Task: estimate the binary-encounter-Bethe (BEB) theory on Hartree-Fock orbitals with an ωB97M-V threshold result for gaseous IrMe2 (name: dimethyliridium) (remark: not checked against measurements; Hartree-Fock's electronic state may differ from DFT's).
Answer: electron-impact ionization rate coefficient (Maxwellian electrons, kT = 2 eV) 5.1e-16 m³/s, electron-impact ionization rate coefficient (Maxwellian electrons, kT = 3 eV) 3.5e-15 m³/s, electron-impact ionization rate coefficient (Maxwellian electrons, kT = 5 eV) 2e-14 m³/s and electron-impact ionization rate coefficient (Maxwellian electrons, kT = 10 eV) 9.7e-14 m³/s

Task: estimate the a collision-limit estimate on PBE0-D3(BJ) with Lindemann falloff result for the gas-phase reaction Rh(acac)(cod) → Rh(cod) + acac (acac: acetylacetonate, cod: 1,5-cyclooctadiene) (remark: not checked against measurements).
Answer: log10 of an upper bound on the rate constant in s⁻¹ (300 °C, in 100 Pa of N2) -15.7

Q: What does r2SCAN give for off-center O on Si's site in Zr2Si (I4/mcm)?
A: The relaxation volume (192-site supercell) is -2.7 Å³, the distance from the defect atom to the nearest Zr atom is 2.13 Å and the displacement of the O defect atom from the center of its site is 0.96 Å.

Q: What does PBEsol ΔSCF on r2SCAN+rVV10 geometries give for a C atom (bonded to H and 2 C, and to Al of the surface) of intact adsorbed benzene on bare (0001) surface of α-Al2O3 (θ = 0.73 nm⁻²) (remark: not checked against measurements)?
A: The core-level C 1s binding-energy shift (relative to C bonded to H and 2 C in gaseous C6H6) is 0.21 eV.

Q: What does r2SCAN+rVV10 give for a silicon dangling bond back-bonded to three silicon atoms near the interface of Al2O3 with Si(001) (0.9 Å into the Si from interface 1, the upper (001) face of Si against Al2O3, total charge 0, reaction: Si• + HF → Si-F + H) (remark: one path at one site in one model; the released atom ends up bonded, not free; not checked against measurements)?
A: The energy of the final state relative to the neutral dangling bond alone and HF in the gas is -0.44 eV and the reaction energy from separated reactants to separated products is 0.52 eV.

Q: What does PBEsol give for SrTiO3 (perovskite, 4 f.u. cell, 1 La in place of Sr, 1 Al in place of Ti) ((001) thin film with +1% in-plane biaxial strain, most stable arrangement tested, P1 phase, a ≤ b in pseudocubic notation) (remark: the same calculation in r2SCAN+rVV10 missed its lab check; for one orientation of the dopants; the cell is polar, so this may be a frozen ferroelectric's response; r2SCAN+rVV10 missed a lab check of how strain shifts anatase's soft mode; omits the quantum motion that keeps real SrTiO3 non-polar)?
A: The soft-mode frequency along a is 30 cm-1, the soft-mode frequency along b is 30 cm-1, the soft-mode frequency along c is 155 cm-1, the soft-mode share of the ionic permittivity along a is 0.15, the soft-mode share of the ionic permittivity along b is 0.50 and the soft-mode share of the ionic permittivity along c is 0.19.

Task: estimate the LAK + Boltzmann transport with a constant relaxation time result for LiRuIn2 (#225) (crystal structure from r2SCAN) (remark: the same calculation in r2SCAN missed its lab check on Hall coefficients for a constant mean free path; the mean Hall coefficient's sign depends on the scattering that is assumed).
Answer: ordinary weak-field Hall coefficient at 295 K (negative if electron-like) 0.661 ×10⁻¹⁰ m³/C

Task: estimate the HSE06 result for Co on Mg's site in MgO (Fm-3m) (in its lowest form at each charge) (remark: not checked against measurements).
Answer: transition level above valence band (0/-1) 5.07 eV, pressure coefficient of the transition level's height above the valence band (0/-1) 18 meV/GPa and pressure coefficient of the transition level's depth below the conduction band (0/-1) 47 meV/GPa

Task: estimate the RPBE ΔSCF on r2SCAN+rVV10 geometries result for an F atom (bonded to W; one of 4 alike) of intact adsorbed WF6 on O-covered Mo(110) (0.50 ML, threefold sites, 2×1) (θ = 0.89 nm⁻²) (remark: not checked against measurements).
Answer: core-level F 1s binding-energy shift (relative to F bonded to W in gaseous WF6, after adding the adsorbate-free surface's work function) -3.90 eV

Q: What does r2SCAN+rVV10 give for the removal of one surface atom as Ti(g) on initially bare TiN(100) after replacing 8.4 N per nm² with O (surface unit cell of 0.71 nm²) (remark: not checked against measurements; an upper bound)?
A: The removal energy (at the easiest site found, with any ligands taken from the surface) is 6.13 eV.

Q: What does RPBE//rev-vdW-DF2 give for MoOCl* → MoCl* + O* on the Si-terminated Mo5Si3(110) surface (remark: this method puts whole depositions too far uphill)?
A: The reaction energy (each species adsorbed separately) is -0.57 eV.

Task: estimate the HSE06 + Boltzmann transport with a constant mean free path result for Mg2Ir5GeB2 (#127) (crystal structure from r2SCAN) (remark: not checked against measurements).
Answer: transverse orbital magnetoresistance Δρ/ρ (averaged over three axes, with field times mean free path at 100 T nm) 3.6 %, transverse orbital magnetoresistance Δρ/ρ (averaged over three axes, with field times mean free path at 1000 T nm) 82 %, longitudinal orbital magnetoresistance Δρ/ρ (averaged over three axes, with field times mean free path at 100 T nm) 2.5 % and longitudinal orbital magnetoresistance Δρ/ρ (averaged over three axes, with field times mean free path at 1000 T nm) 45 %

Q: What does RPBE on rescaled r2SCAN geometries give for a free-standing 0.46 nm thick (111) film of Al (Fm-3m) (2 atomic layers, 300 K, current along [10-1]) (remark: not checked against measurements)?
A: The ballistic conductance per width is 10.7 G₀/nm, the ballistic conductance per cross-sectional area is 1.77 ×10¹⁵ S/m², the ratio to the bulk's ballistic conductance per area is 1.23 and the ratio to the bulk's conductivity (at the same constant relaxation time) is 1.09.

Task: estimate the PBEsol result for Li8Pb3 (#166) (crystal structure from r2SCAN).
Answer: product ρλ of resistivity and mean free path (constant mean free path, along a) 19.3 ×10⁻¹⁶ Ω m², product ρλ of resistivity and mean free path (constant mean free path, along c) 42.9 ×10⁻¹⁶ Ω m² and product ρλ of resistivity and mean free path (constant mean free path, from the conductivity's mean over directions) 23.7 ×10⁻¹⁶ Ω m²

Q: What does r2SCAN+rVV10 give for wurtzite-structure AlN containing 8.33 at.% zinc and 8.33 at.% hafnium relative to total cations ((0001)-oriented film at +1% biaxial strain, single Al40Zn4Hf4N48 special quasirandom structure, monodomain) (remark: this method missed its lab check)?
A: The piezoelectric constant d33,f of a clamped film (along its normal) is 6.66 pm/V.

Q: What does HSE06 on r2SCAN geometries give for an In atom (bonded to 5 O; 2.65 Å from the defect) at an O vacancy holding one H (charge +1; as H on metal; the missing O was bonded to 3 In and 1 Zn; nearest metals Zn at 1.9 Å, In at 2.1 Å, In at 2.5 Å, In at 2.6 Å and Zn at 3.5 Å) in In-Ga-Zn oxide (amorphous, 2:1:1 metal atomic ratio) (remark: such values missed their lab check, which had only other elements; a learned potential made the glass)?
A: The quadrupole coupling C_Q of ¹¹⁵In is 417 MHz.